Within PET-OMat-S (machine-learned potential), the (001) surface of orthorhombic PtSi in Pnma (11.9 Å film) is found to have a surface energy of 1.38 J/m2.
The (11-20) surface of NiAl6 in R-3m (5.6 Å film) was studied in GGA-PBEsol, where its surface energy equals 1.26 J/m2.